First-principles data

compound, symmetry, case, method, remark, result
first transition state in the aqueous cleavage of the Si-N bond of Si(OSiH3)2(NH2)-NHSiH3 (a cluster model of silicon oxynitride) by HF with H3O⁺, -, "3 further explicit waters, etchant at 1 mol/L, its parts already together, associative path; at this point: Si-F forms and 2 H transfers", ωB97M-V/SMD//B3LYP-D4, -, WBI(Si–N_leaving) 0.85; central Si atomic charge (IAO) 1.85 e; IAO partial charge of the leaving nitrogen atom -1.18 e; WBI of the forming Si–F bond 0.11
amorphous 4:1:1 indium-gallium-zinc oxide, -, "O atom (bonded to 4 In; 2.92 Å from the defect) at interstitial H (charge -1; as a hydroxyl; nearest metals In at 2.4 Å, Zn at 2.5 Å, In at 2.5 Å, In at 2.8 Å and In at 2.9 Å)", DFT (r2SCAN), "not checked against measurements; a learned potential made the glass; metals trap two of the electrons, and in HSE06 such forms are almost never as stable as charge +1; includes a lasting rearrangement of the glass; without the cell's charged background, about 0.2 eV higher per unit of positive charge; with the core hole its sign may differ", "initial-state ΔBE(O 1s) vs. the O mean in the defect-free film 0.29 eV; O 1s BE shift (initial state only, same atom, defective minus pristine) -0.33 eV"
[TiO(H2O)5]²⁺ + C2H8O7P2 = [Ti(C2H7O7P2)(OH)(H2O)3]²⁺ + 2 H2O (aqueous), -, "ligand, in any protonation state: 1-hydroxyethane-1,1-diphosphonate", ωB97M-V/SMD//B3LYP-D4 with no outer waters, "not checked against measurements, and ωB97M-V/SMD's mean absolute error on binding constants is 8.1 log units", log K value for the reaction at 25 °C 3.9; standard Gibbs free energy of reaction at 25 °C -22.2 kJ/mol
W(C6H6)* → W* + C6H6* step on silicon-terminated tetragonal WSi2(112), -, -, optB88-vdW//rev-vdW-DF2, this method puts whole depositions too far uphill, "reaction energy E_rxn, non-interacting separate adsorbates 1.61 eV"
dmbd adsorbed on Ru(10-11), -, "dmbd: 2,3-dimethylbutadiene", rev-vdW-DF2, -, "adsorption zero-point energy difference, adsorbed minus free state -0.05 eV; adsorbate net charge from Bader charge analysis -0.43 e; work function shift on adsorption at 1 adsorbate per 0.93 nm² -0.98 eV; upper end of the adsorbate's harmonic vibrational spectrum 3044 cm⁻¹"
otherwise hydrogen-covered silicon (110) surface, -, "reaction Cl* + H* → HCl(g) (recombinative desorption) at two top atoms that surface each other across a trough (Si-Cl and Si-H), in-plane supercell area 1.25 nm²", RPBE//r²SCAN+rVV10, not checked against measurements, energy of reaction to the separated products 2.61 eV; energy of reaction to the adsorbed products (desorption not included) 2.61 eV; product desorption energy -0.01 eV
"process e⁻ + InH(NH2) → InH + NH2⁻ (dissociative attachment, gas phase)", -, -, r²SCAN-D4//ωB97X-D3(BJ), not checked against measurements, 0 K thermochemical limit for the reaction 1.17 eV
amorphous oxide of Ga and Zn in the atomic ratio 2:1, -, "Zn atom (bonded to 4 O; 3.83 Å from the defect) at interstitial H (charge -1; as H on metal; nearest metals Zn at 1.6 Å, Zn at 1.7 Å, Zn at 2.4 Å, Zn at 2.8 Å and Ga at 3.5 Å)", HSE06 on r²SCAN geometries, such values missed their lab check; a learned potential made the glass; usually not the lowest form at this charge; includes a lasting rearrangement of the glass, ⁶⁷Zn quadrupole coupling constant (C_Q) 33.7 MHz
Ni2Ga3, "P-3m1, no. 164", -, TASK, not checked against measurements, "S_F, summed over both spins 22.7 Å⁻²; v_F (Fermi-surface average) 8.89 ×10⁵ m/s; Fermi-level DOS per atom 0.245 states/(eV atom)"
N vacancy near the interface of Si3N4 deposited on the polar faces of Al0.25Ga0.75N, -, "N-face (000-1) Al0.25Ga0.75N/a-Si3N4 interface 2, site 1.4 Å into the Si3N4, bonded to 3 Si", hybrid DFT (HSE06), one site in one model; shallow levels aren't counted, "stable charge state q at E_F = E_V (Al0.25Ga0.75N) 1 e; q(E_F = E_CBM), Al0.25Ga0.75N -1 e"
4-layer WSe2 slab with the stacking sequence AbA BcB AbA BcB, -, "anions in capital letters, lowest plane first, field D/ε0 applied along the stacking axis, positive bottom to top, atoms not allowed to move, steps give the vacuum over the slab relative to that under it, omitting the drop the field alone would produce", rev-vdW-DF2, not checked against measurements, electrostatic potential step at D/ε_0 = -2 V/nm -4592.4 mV; electrostatic potential step at D/ε_0 = -1 V/nm -2321.6 mV; electrostatic potential step at D/ε_0 = -0.4 V/nm -960.9 mV; electrostatic potential step at D/ε_0 = 0 V/nm -53.5 mV; electrostatic potential step at D/ε_0 = 0.4 V/nm 853.9 mV; electrostatic potential step at D/ε_0 = 1 V/nm 2214.7 mV
the reaction CH3NCH2* → CH3NCH* + H* on Si-terminated Mo3Si(110), -, -, harmonic transition-state theory on RPBE//rev-vdW-DF2, -, "base-10 logarithm of the forward reaction rate constant in s⁻¹ at 200 °C 7.2; base-10 logarithm of the forward reaction rate constant in s⁻¹ at 300 °C 8.3; base-10 logarithm of the forward reaction rate constant in s⁻¹ at 400 °C 9.2; log10 of the reverse rate constant in s⁻¹ at 300 °C, per site at unit coverages 11.2; log10 of the reactive sticking coefficient at 300 °C -4.4"